DFT-r2SCAN run on PtHg, (110) film, about 8 Å thick, with Mn for the outermost Hg finished: electron work function = 4.58 eV
DFT-r2SCAN run on ordered Cd0.2Hg0.8Se0.3S0.5Te0.2 [#5] finished: volumetric mass density = 7.176 g/cm³, average nearest-neighbor distance = 2.609 Å, lattice parameter a = 6.147 Å, b-axis lattice constant = 30.40 Å, unit cell dimension c = 6.147 Å, conventional-cell β = 90.00 degrees